Simulation summary

ThY3P8 [Pm, #6]
functional: PET-OMat-S (machine-learned potential)
formation energy per atom: -0.97 eV/atom

Si8Ge3C3Sn2 [P3m1, #156]
functional: MACE-MPA-0 (machine-learned potential)
remark: doubtful: it relaxed to a cell whose proportions differ from the given one's by over 8%
formation energy per atom: 0.41 eV/atom

ordered Sn0.5Ge0.5Se0.5Te0.5 [R3m, #160]
functional: MACE-MPA-0 (machine-learned potential)
formation energy per atom: -0.27 eV/atom

ordered Ga0.5Al0.5N [P3m1, #156]
functional: LDA
remark: doubtful: it includes the strain energy of another functional's geometry
formation energy per atom: -1.29 eV/atom